Crystal, System, Functional, Remark, Average cation–anion–cation bond angle between linked octahedra [°]
Ca-alloyed SrTiO3 perovskite with 4 Ca on the Sr sublattice per 8 formula units, "one special quasirandom structure, (001) film biaxially strained by +3%, Pm phase, pseudocubic a ≤ b", LDA, not checked against measurements; the perovskite cell's tilts and polarity may come from its cation order; for one orientation of the dopants, 158.8